DFT results

According to r2SCAN+rVV10, a shorted capacitor of polar (Pca21) Hf0.5Zr0.5O2 (111) between Ru(0001) electrodes (6 cation planes thick, ordered alloy, hcp Ru strained to fit the film, abrupt single-domain model, polarization counted from cubic fluorite, with Si in place of all the outermost cations at its top interface, polarized toward the top interface, at the interface that the polarization points toward) (remark: not checked against measurements; the film became distorted at an interface; the film reconstructed here) has a number of contacts per unit area between film O and electrode Ru atoms of 11.0 per nm², a minimum d(O–Ru) across the interface (film O, electrode Ru) of 2.17 Å, an average O(film)–Ru(electrode) bond length of 2.23 Å, a number of contacts per unit area between film Si and electrode Ru atoms of 13.3 per nm², a minimum d(Si–Ru) across the interface (film Si, electrode Ru) of 2.41 Å and an average Si(film)–Ru(electrode) bond length of 2.74 Å.